Simulation summary

With ωB97M-V/SMD//B3LYP-D4, we obtain for OH⁻-mediated Si–Ge bond scission in the SiGe model cluster Si(GeH₃)(OH)₂-GeH₃ in water (1 M etchant, 2 more waters treated explicitly, associative channel) (remark: this method missed its lab check) an Eel(product complex) − Eel(separated reactants) of -170.0 kJ mol⁻¹.
With ωB97M-V/SMD//B3LYP-D4, we obtain for aqueous scission of the Si-Si bond in Si(OH)F-Si by water, assisted by NH₃, on the edge of a 10-atom silicon cage terminated with H, a cluster model of Si (100) (1 M etchant, 3 more waters treated explicitly, associative channel) (remark: this method missed its lab check) an Eel(product complex) − Eel(separated reactants) of -143.3 kJ mol⁻¹.
Calculations on the aqueous cleavage of the Si-Si bond of Si(OH)2-Si on an edge of a ten-atom cage cut from silicon and capped with H, as on a (100) face (a cluster model of silicon) by water (helped by H3PO4) (3 further explicit waters, etchant at 1 mol/L, associative path) with ωB97M-V/SMD//B3LYP-D4 (remark: this method missed its lab check) yield an Eel(product complex) − Eel(separated reactants) of -134.2 kJ mol⁻¹.
Calculations on Si–O scission in Si(OH)₃-OH by H₃PO₄(aq) (1 M etchant, 6 more waters treated explicitly, associative channel) with ωB97M-V/SMD//B3LYP-D4 (remark: this method missed its lab check) yield an Eel(product complex) − Eel(separated reactants) of -50.2 kJ mol⁻¹.
Calculations on the reaction of H₃PO₄ with Ga(OH)₂(H₂O)–AsH₂ (model compound for GaAs) that cleaves the Ga–As linkage in aqueous solution (with 4 extra explicit water molecules and 1 M etchant, route where the new group first attaches to the metal) with ωB97M-V/SMD//B3LYP-D4 (remark: this method missed its lab check; includes the metal's uptake of water; the metal may hold too few waters) yield an Eel(product complex) − Eel(separated reactants) of -93.6 kJ mol⁻¹.
With ωB97M-V/SMD//B3LYP-D4, we obtain for the aqueous cleavage of the Si-O bond of Si(OH)3-OB(OH)2 (a cluster model of borosilicate glass) by HF2⁻ with NH4⁺ (3 further explicit waters, etchant at 1 mol/L, its parts already together, associative path) (remark: this method missed its lab check) an Eel(product complex) − Eel(separated reactants) of -78.1 kJ mol⁻¹.
With ωB97M-V/SMD//B3LYP-D4, we obtain for the reaction of HF with Si(OH)₃–Ge(SiH₃)₃ (model compound for SiGe) that cleaves the Si–Ge linkage in aqueous solution (1 M etchant, 3 more waters treated explicitly, associative channel) (remark: this method missed its lab check) an Eel(product complex) − Eel(separated reactants) of -142.9 kJ mol⁻¹.
Calculations on the reaction of H₃PO₄ with Si(OH)F₂–OSiH₃ (model compound for SiO₂) that cleaves the Si–O linkage in aqueous solution (associative path, 1 extra explicit water, 1 M etchant) with ωB97M-V/SMD//B3LYP-D4 (remark: this method missed its lab check) yield an Eel(product complex) − Eel(separated reactants) of -27.8 kJ mol⁻¹.